DFT results

Mg₁₆InAl₁₂ (No. 217); r2SCAN meta-GGA; principal component of the electric field gradient at the indium site 0.00 ×10²¹ V/m²; principal component of the electric field gradient at the aluminum site 0.15 ×10²¹ V/m²; asymmetry parameter η of the Al EFG tensor 0.49; magnitude of e²qQ/h at the Al site 0.526 MHz; highest Al NQR frequency 0.151 MHz